First-principles data

Crystal; Space group; Case; Method; Formation energy per atom [eV atom⁻¹]
Zr4C3N; Pm-3m; -; MACE-MPA-0 (machine-learned potential); -1.1
CrCo3S4Br4; -; two-dimensional crystal; GGA-PBE; -0.5